| Compound | Symmetry | System | Method | Remark | Result |
|---|---|---|---|---|---|
| monoclinic HfO₂ | #14 | P(O), O site, CN = 4 (Hf), d_avg = 2.20 Å, M = 0 μB (q = +3), 1 μB (q = +2), metastable at q = +2 | DD-r2SCAN | it has rearranged away from the named sites; one charge is never the lowest (negative U) | charge-state transition level (2+/3+) referenced to the VBM 4.95 eV; charge-state transition level (2+/3+) under the CBM 1.63 eV |
| 3C-SiC | #216 | Cu(C) | r2SCAN with HSE06 band edges | less sure for a partly filled d or f shell; an unsure finite-size correction; this method missed its lab check | charge-state transition level (2+/3+) referenced to the VBM 1.02 eV; charge-state transition level (2+/3+) under the CBM 1.20 eV |
| α-Si3N4 | P31c | C on N's site, on the 2a site with 3 Si neighbours at a mean 1.73 Å | DD-RSH-CAM | this method missed its lab check | charge-state transition level (0/+) referenced to the VBM 2.03 eV; charge-state transition level (0/+) under the CBM 5.22 eV; charge-state transition level (−/0) referenced to the VBM 3.29 eV; charge-state transition level (−/0) under the CBM 3.96 eV |